crystal & theory & remark & reaction energy (each species adsorbed separately) [eV] \\
\hline
CH$_{3}$C(CH$_{2}$)NH$_{2}$* → CH$_{2}$C(CH$_{2}$)NH$_{2}$* + H* on the Ni/Si-terminated NiSi(010) surface (lattice parameters b < a < c) & rev-vdW-DF2 & not checked against measurements & 0.26 \\